Computed values

Calculations on the (010) surface of ScHfAlSi2 (Imm2) with r2SCAN yield an E_surf of 1.57 J m⁻².
With r2SCAN+rVV10, we obtain for a neutral Te vacancy in CaPbTe2 (P4/mmm) (Te-rich) an energy of formation of 3.03 eV.